bare Cu(111), tetrakis(dimethylamido)hafnium adsorbed on a full inhibitor layer of pyridine (bound by pyridine → C5H4N* + ½ H2; 4.7 per nm²), less one molecule per cell,, 1.48 nm² cell; transition-state theory on rev-vdW-DF2//r²SCAN+rVV10 (remark: not checked against measurements; with estimated vibrations); molecular desorption activation energy from the local Arrhenius slope at 250 °C: 0.66 eV; log10 of the molecular desorption rate constant in s⁻¹ at 150 °C: 11.2; log10 of the molecular desorption rate constant in s⁻¹ at 250 °C: 12.7
W(110) (clean surface), HfCl4 adsorbed, simulation cell cross-section 1.13 nm²; transition-state theory on r²SCAN+rVV10; molecular desorption activation energy from the local Arrhenius slope at 250 °C: 2.98 eV; base-10 logarithm of the Arrhenius A factor for non-dissociative desorption in s⁻¹ at 250 °C: 17.4; log10 of the molecular desorption rate constant in s⁻¹ at 150 °C: -18.1; log10 of the molecular desorption rate constant in s⁻¹ at 250 °C: -11.3; log10 of the molecular desorption rate constant in s⁻¹ at 350 °C: -6.7; log10 of the molecular desorption rate constant in s⁻¹ at 450 °C: -3.4
amorphous HfO2 with 6.7 OH per nm², H2O adsorbed on a full inhibitor layer of (dimethylamino)trimethylsilane (bound by SiMe3(NMe2) + H* → SiC3H9* + C2H7N; 2.5 per nm²), 1.19 nm² cell; transition-state theory on rev-vdW-DF2//r²SCAN+rVV10 (remark: r2SCAN+rVV10 missed its lab check on layers' densities and losses; one patch of a glass that a learned potential made); molecular desorption activation energy from the local Arrhenius slope at 250 °C: 0.75 eV; log10 of the molecular desorption rate constant in s⁻¹ at 150 °C: 7.6; log10 of the molecular desorption rate constant in s⁻¹ at 250 °C: 9.3; log10 of the molecular desorption rate constant in s⁻¹ at 350 °C: 10.5; log10 of the molecular desorption rate constant in s⁻¹ at 450 °C: 11.3
amorphous SiO2 surface with an OH density of 4.1 nm⁻², MoO2Cl2 adsorbed on a full inhibitor layer of benzotriazole (bound by benzotriazole + OH* → C6H4N3* + H2O; 2.1 per nm²), simulation cell cross-section 1.45 nm²; transition-state theory on optB88-vdW//r²SCAN+rVV10 (remark: not checked against measurements; one patch of a glass that a learned potential made; the slab has a lower form; with estimated vibrations); molecular desorption activation energy from the local Arrhenius slope at 400 °C: 1.15 eV; log10 of the molecular desorption rate constant in s⁻¹ at 250 °C: 6.2; log10 of the molecular desorption rate constant in s⁻¹ at 400 °C: 8.7; log10 of the molecular desorption rate constant in s⁻¹ at 550 °C: 10.3
a-Si3N4 with an areal density of 4.3 per nm² for NH2 and 4.3 per nm² for NH, Mo(CO)6 adsorbed on a full inhibitor layer of benzotriazole (bound by benzotriazole + NH2* → C6H4N3* + NH3; 3.4 per nm²), less one molecule per cell,, simulation cell cross-section 1.16 nm²; transition-state theory on r²SCAN+rVV10 (remark: not checked against measurements; one patch of a glass that a learned potential made; the slab has a lower form; with estimated vibrations); molecular desorption activation energy from the local Arrhenius slope at 250 °C: 0.58 eV; base-10 logarithm of the Arrhenius A factor for non-dissociative desorption in s⁻¹ at 250 °C: 16.4; log10 of the molecular desorption rate constant in s⁻¹ at 150 °C: 9.5; log10 of the molecular desorption rate constant in s⁻¹ at 250 °C: 10.8; log10 of the molecular desorption rate constant in s⁻¹ at 350 °C: 11.7
Mo(110) (clean surface), phenylphosphonic acid adsorbed, simulation cell cross-section 1.12 nm²; transition-state theory on r²SCAN+rVV10; molecular desorption activation energy from the local Arrhenius slope at 250 °C: 4.30 eV; base-10 logarithm of the Arrhenius A factor for non-dissociative desorption in s⁻¹ at 250 °C: 20.1; log10 of the molecular desorption rate constant in s⁻¹ at 150 °C: -31.2; log10 of the molecular desorption rate constant in s⁻¹ at 250 °C: -21.4; log10 of the molecular desorption rate constant in s⁻¹ at 350 °C: -14.7; log10 of the molecular desorption rate constant in s⁻¹ at 450 °C: -10.0
hydroxylated m-ZrO2(-111) slab carrying 4.5 bridging OH per nm², HfCl4 adsorbed on a full inhibitor layer of butanethiol (bound by BuSH + OH* → C4H9S* + H2O; 3.0 per nm²), simulation cell cross-section 1.33 nm²; transition-state theory on ωB97M-V//r²SCAN+rVV10 (remark: not checked against measurements; with estimated vibrations); molecular desorption activation energy from the local Arrhenius slope at 250 °C: 2.70 eV; log10 of the molecular desorption rate constant in s⁻¹ at 150 °C: -14.9; log10 of the molecular desorption rate constant in s⁻¹ at 250 °C: -8.7; log10 of the molecular desorption rate constant in s⁻¹ at 350 °C: -4.5
wz-CoO(0001) with 5.7 bridging OH nm⁻², as a model of the native oxide on cobalt, tricarbonyl(trimethylenemethane)ruthenium adsorbed on a full inhibitor layer of acetylacetone (enol) (bound by Hacac + OH* → C5H7O2* + H2O; 2.8 per nm²), simulation cell cross-section 1.40 nm²; transition-state theory on optB88-vdW//r²SCAN+rVV10 (remark: not checked against measurements; this method nearly closes the oxide's gap; with estimated vibrations); molecular desorption activation energy from the local Arrhenius slope at 250 °C: 0.64 eV; log10 of the molecular desorption rate constant in s⁻¹ at 150 °C: 9.9; log10 of the molecular desorption rate constant in s⁻¹ at 250 °C: 11.4; log10 of the molecular desorption rate constant in s⁻¹ at 350 °C: 12.4
amorphous TiO2 surface with an OH density of 4.1 nm⁻², H2 adsorbed on a full inhibitor layer of butanethiol (bound by BuSH + OH* → C4H9S* + H2O; 2.7 per nm²), simulation cell cross-section 1.46 nm²; transition-state theory on ωB97M-V//r²SCAN+rVV10 (remark: r2SCAN+rVV10 missed its lab check on layers' densities and losses; one patch of a glass that a learned potential made); molecular desorption activation energy from the local Arrhenius slope at 250 °C: 0.02 eV; log10 of the molecular desorption rate constant in s⁻¹ at 150 °C: 12.7; log10 of the molecular desorption rate constant in s⁻¹ at 250 °C: 12.7; log10 of the molecular desorption rate constant in s⁻¹ at 350 °C: 12.7; log10 of the molecular desorption rate constant in s⁻¹ at 450 °C: 12.7
amorphous Al2O3 surface with an OH density of 7.2 nm⁻², bis(cyclopentadienyl)dihydridomolybdenum adsorbed on a full inhibitor layer of (dimethylamino)trimethylsilane (bound by SiMe3(NMe2) + H* → SiC3H9* + C2H7N; 2.7 per nm²), simulation cell cross-section 1.11 nm²; transition-state theory on HSE06-D3(BJ)//r²SCAN+rVV10 (remark: not checked against measurements; one patch of a glass that a learned potential made; the slab has a lower form; with estimated vibrations); molecular desorption activation energy from the local Arrhenius slope at 250 °C: 0.63 eV; log10 of the molecular desorption rate constant in s⁻¹ at 150 °C: 9.6; log10 of the molecular desorption rate constant in s⁻¹ at 250 °C: 11.0; log10 of the molecular desorption rate constant in s⁻¹ at 350 °C: 12.0
amorphous WO3 with 4.1 OH per nm² (a model of tungsten's native oxide), tricarbonyl(trimethylenemethane)ruthenium adsorbed on a full inhibitor layer of trimethoxy(propyl)silane (bound by Si(nPr)(OMe)3 + H* → SiC5H13O2* + CH4O; 2.0 per nm²), less one molecule per cell,, 1.46 nm² cell; transition-state theory on rev-vdW-DF2//r²SCAN+rVV10 (remark: not checked against measurements; one patch of a glass that a learned potential made; with estimated vibrations); molecular desorption activation energy from the local Arrhenius slope at 250 °C: 0.64 eV; log10 of the molecular desorption rate constant in s⁻¹ at 150 °C: 10.0; log10 of the molecular desorption rate constant in s⁻¹ at 250 °C: 11.4; log10 of the molecular desorption rate constant in s⁻¹ at 350 °C: 12.4
bare Ru(0001), tetrakis(dimethylamido)hafnium adsorbed on a full inhibitor layer of benzotriazole (bound by benzotriazole → C6H5N3*; 1.9 per nm²), less one molecule per cell,, 1.57 nm² cell; transition-state theory on r²SCAN+rVV10 (remark: not checked against measurements; with estimated vibrations); molecular desorption activation energy from the local Arrhenius slope at 250 °C: 2.70 eV; base-10 logarithm of the Arrhenius A factor for non-dissociative desorption in s⁻¹ at 250 °C: 23.6; log10 of the molecular desorption rate constant in s⁻¹ at 150 °C: -8.6; log10 of the molecular desorption rate constant in s⁻¹ at 250 °C: -2.4; log10 of the molecular desorption rate constant in s⁻¹ at 350 °C: 1.7
AlN(0001), with NH2 on three in four of the top Al atoms and NH3 on the rest, MoOF4 adsorbed, 1.00 nm² cell; transition-state theory on ωB97M-V//r²SCAN+rVV10 (remark: not checked against measurements; includes a surface proton's move; the polar slab has an unscreened field); molecular desorption activation energy from the local Arrhenius slope at 250 °C: 0.87 eV; log10 of the molecular desorption rate constant in s⁻¹ at 150 °C: 8.2; log10 of the molecular desorption rate constant in s⁻¹ at 250 °C: 10.2; log10 of the molecular desorption rate constant in s⁻¹ at 350 °C: 11.5; log10 of the molecular desorption rate constant in s⁻¹ at 450 °C: 12.4
bare TiN(100) surface, bis(ethylcyclopentadienyl)ruthenium adsorbed on a full inhibitor layer of thiophene (bound by thiophene → C4H3S* + ½ H2; 3.9 per nm²), less one molecule per cell,, simulation cell cross-section 1.78 nm²; transition-state theory on r²SCAN+rVV10 (remark: not checked against measurements; with estimated vibrations); molecular desorption activation energy from the local Arrhenius slope at 250 °C: 1.09 eV; base-10 logarithm of the Arrhenius A factor for non-dissociative desorption in s⁻¹ at 250 °C: 18.2; log10 of the molecular desorption rate constant in s⁻¹ at 150 °C: 5.3; log10 of the molecular desorption rate constant in s⁻¹ at 250 °C: 7.8; log10 of the molecular desorption rate constant in s⁻¹ at 350 °C: 9.4
hydroxylated hexagonal La2O3(0001) (10.0 OH/nm²), butanethiol adsorbed, simulation cell cross-section 1.20 nm²; transition-state theory on rev-vdW-DF2//r²SCAN+rVV10 (remark: not checked against measurements; includes a rearrangement of the surface; the slab has a lower form; the surface has many forms, and lower ones may exist); molecular desorption activation energy from the local Arrhenius slope at 250 °C: 0.61 eV; log10 of the molecular desorption rate constant in s⁻¹ at 150 °C: 10.3; log10 of the molecular desorption rate constant in s⁻¹ at 250 °C: 11.7; log10 of the molecular desorption rate constant in s⁻¹ at 350 °C: 12.7
Co(0001) (clean surface), tetrakis(dimethylamido)hafnium adsorbed on a full inhibitor layer of acetylacetone (enol) (bound by Hacac → C5H7O2* + ½ H2; 2.7 per nm²), simulation cell cross-section 1.47 nm²; transition-state theory on optB88-vdW//r²SCAN+rVV10 (remark: not checked against measurements; with estimated vibrations); molecular desorption activation energy from the local Arrhenius slope at 250 °C: 0.79 eV; log10 of the molecular desorption rate constant in s⁻¹ at 150 °C: 9.7; log10 of the molecular desorption rate constant in s⁻¹ at 250 °C: 11.5; log10 of the molecular desorption rate constant in s⁻¹ at 350 °C: 12.7
model ruthenium native oxide, disordered RuO2 on Ru(0001), OH density 3.8 per nm², tetrakis(dimethylamido)hafnium adsorbed on a full inhibitor layer of aniline (bound by aniline + OH* → C6H6N* + H2O; 3.8 per nm²), less one molecule per cell,, simulation cell cross-section 1.57 nm²; transition-state theory on r²SCAN+rVV10 (remark: not checked against measurements; one patch of a glass that a learned potential made; with estimated vibrations); molecular desorption activation energy from the local Arrhenius slope at 250 °C: 0.90 eV; base-10 logarithm of the Arrhenius A factor for non-dissociative desorption in s⁻¹ at 250 °C: 19.1; log10 of the molecular desorption rate constant in s⁻¹ at 150 °C: 8.3; log10 of the molecular desorption rate constant in s⁻¹ at 250 °C: 10.4; log10 of the molecular desorption rate constant in s⁻¹ at 350 °C: 11.8